Q: What does the study of doping limits (r2SCAN+rVV10, against HSE06's band edges) give for Nd2SeS2 [No. 62]?
A: The lowest Fermi level attainable by p-type doping, referenced to the VBM is -0.08 eV and the n-type pinning energy below the CBM is -1.68 eV.

Q: What does HSE06, as a correction to r2SCAN+rVV10 give for the InBrCl2 (101) surface [No. 136] (atoms: as cut)?
A: The E_vac − E_VBM (HSE06) is 7.03 eV and the HSE06 electron affinity is 3.93 eV.

Task: estimate the DFT (r2SCAN) result for CaZr2O5 [No. 15].
Answer: atomic volume 13.0 Å3/atom

Task: estimate the optB86b-vdW result for MgIrSn2 [Cmcm].
Answer: formation energy -0.32 eV/atom

Task: estimate the DFT (r2SCAN) result for Co8Ga7Ge5 [No. 1].
Answer: ρ_calc 8.17 g/cm³, energy above the convex hull of competing phases 100 meV per atom, atomisation energy per atom 3.91 eV/atom and N(EF) 0.24 per eV per atom

Q: What does DFT (r2SCAN) give for the Zr8C5O4 (30-2) surface [No. 12]?
A: The vacuum work function is 2.71 eV.

Q: What does DFT (r2SCAN) give for La3IrIn4 [No. 140]?
A: The shear elastic modulus is 16 GPa and the modulus of elasticity in tension is 44 GPa.

Q: What does DFT (r2SCAN) give for Ti2MnOs3 [No. 164]?
A: The atomic volume is 14.3 Å3/atom.

Q: What does r2SCAN+rVV10 give for YAlSiTe [P-3m1]?
A: The shear elastic modulus is 20 GPa and the modulus of elasticity in tension is 52 GPa.

Q: What does r2SCAN+rVV10 give for Hf6TlB8Bi3 [No. 187]?
A: The ρ_calc is 12.22 g/cm³, the energy above the convex hull of competing phases is 92 meV per atom, the atomisation energy per atom is 6.29 eV/atom and the N(EF) is 0.22 per eV per atom.

Q: What does DFT (r2SCAN) give for MnFeSi2As2 [No. 12]?
A: The formation energy is -0.07 eV/atom.

Q: What does DFT (r2SCAN) give for cadmium(II) carbonate [No. 63]?
A: The calculated lowest direct bandgap is 3.95 eV.

Task: estimate the DFT (r2SCAN) result for NaNi12Zn2In25 [P2].
Answer: atomic volume 19.1 Å3/atom

Q: What does r2SCAN+rVV10 give for ordered Mg0.5Zn0.5O [No. 141]?
A: The minimum optical phonon frequency at q = 0 is 166 cm-1 and the highest zone-centre vibrational wavenumber excluding the longitudinal-optical (LO) shift is 516 cm-1.

Q: What does DFT (r2SCAN) give for Ni2SiP [No. 61]?
A: The formation energy is -0.46 eV/atom.

Task: estimate the the study of adsorption in HSE06+D4 (starting from r2SCAN's structures) result for the Ta8W7Au6 (001) surface [No. 69].
Answer: HSE06+D4 adsorption energy of hydrogen -0.22 eV

Task: estimate the DFT (r2SCAN) result for NaHoTi2O6 [No. 31].
Answer: ρ_calc 5.79 g/cm³ and energy above the convex hull of competing phases 27 meV per atom

Q: What does r2SCAN+rVV10 give for K2PdAs2 [No. 63]?
A: The formation energy is -0.61 eV/atom.

Task: estimate the DFT (PBEsol) result for NaCaMgCo2Ge2 [No. 129].
Answer: formation energy -0.35 eV/atom

Task: estimate the hybrid DFT (HSE06) result for Na6Ca4(O2)(SO4)6 [No. 143].
Answer: calculated energy band gap 5.95 eV

Q: What does DFT (r2SCAN) give for CoNi2H [P-3m1]?
A: The largest site-resolved magnetic moment is 2.04 Bohr magnetons, the saturation magnetisation μ_0M_s is 0.97 T, the magnitude of the spin polarisation of the Fermi-level density of states is 70 % and the min(E_non-FM) − EFM is 15 meV per magnetic atom.

Task: estimate the DFT (PBEsol) result for ordered BaSc2OsSn0.5Ge0.5 [No. 129].
Answer: bulk modulus B0 56 GPa

Q: What does r2SCAN+rVV10 give for neutral V_Se in Sr4SnTeSe [No. 24]?
A: The net magnetic moment of the vacancy supercell relative to the pristine supercell is 0.00 Bohr magnetons.

Q: What does DFT (r2SCAN) give for the (010) surface of CrSi11O25 [P1] (no spin)?
A: The γ_surf is 0.90 J/m².

Task: estimate the r2SCAN+U result for Mn3In3TiSbO12 [No. 198].
Answer: atomic volume 12.3 Å3/atom

Task: estimate the DFT (r2SCAN) result for Fe3Co4Al [No. 229].
Answer: ρ_calc 7.81 g/cm³, energy above the convex hull of competing phases 14 meV per atom, atomisation energy per atom 4.86 eV/atom and N(EF) 0.20 per eV per atom

Q: What does DFT (r2SCAN) give for Ba3Lu4O9 [No. 155]?
A: The formation energy is -3.48 eV/atom.

Q: What does the study of doping limits (r2SCAN+rVV10, against HSE06's band edges) give for NiAs-type BaO [P63/mmc]?
A: The lowest Fermi level attainable by p-type doping, referenced to the VBM is 0.01 eV and the n-type pinning energy below the CBM is -0.56 eV.

Task: estimate the DFT (PBEsol) result for Ti3NbN5 [No. 63].
Answer: ρ_calc 5.52 g/cm³, energy above the convex hull of competing phases 99 meV per atom and N(EF) 0.23 per eV per atom

Task: estimate the r2SCAN+rVV10 result for K2Pt2In [No. 164].
Answer: formation energy -0.25 eV/atom

Task: estimate the r2SCAN+rVV10 result for CaLaN [No. 216].
Answer: ρ_calc 4.44 g/cm³, atomisation energy per atom 4.69 eV/atom and N(EF) 0.429 per eV per atom

Q: What does r2SCAN+rVV10 give for RbPt3In5Ga [No. 166]?
A: The ρ_calc is 8.67 g/cm³, the atomisation energy per atom is 4.06 eV/atom and the N(EF) is 0.46 per eV per atom.